DFT results

We ran DFT-HSE06 on Tl2H2IBr3 in Fmm2 (remark: doubtful: it includes the strain energy of another functional's geometry) and found that its mixing energy relative to TlHBr2 and TlHI2 in the I4/mcm structure is 0.547 meV/atom.